Simulation summary

Mo3SeS5 [Cm], two-dimensional structure, 2 monolayers; LDA (remark: doubtful); electron affinity 4.00 eV
Ga2AlAs3 [I-4m2]; GFN1-xTB (tight binding); bulk modulus 59 GPa